DFT results

V2GaInO8 (C2/m, monoclinic) by HSE06 hybrid DFT (remark: doubtful: it includes the strain energy of another functional's geometry) → energy of mixing from InVO4 and GaVO4 in the Cmcm structure -0.387 meV/atom